DFT results

PBEsol ΔSCF on HSE06 geometries run on all-amorphous Al2O3-on-SiO2 stack, Al atom (bonded to 5 O at 1.77 to 2.09 Å; 4.6 Å from the defect's centre; 1.8 Å into the amorphous Al2O3 from the interface) at interstitial H (charge +1; 0.1 Å into the amorphous Al2O3 from the interface) in a stack (remark: atoms' shifts narrowly missed their lab check; one small model of the interface; includes a wider rearrangement of the stack; the frozen core made Al's shifts 12% off in test molecules) finished: Al 2p core-level shift relative to the same atom in the defect-free structure = 0.54 eV, initial-state Al 2p binding energy shift relative to the same atom in the defect-free structure = 0.61 eV, core-hole screening contribution to the Al 2p shift with respect to the same atom in the absence of the defect = -0.07 eV